First-principles data

Formula; Space group; Functional; Room-temperature resistivity [micro-ohm cm]
Sc2IrZn; Fm-3m; r2SCAN; 17.3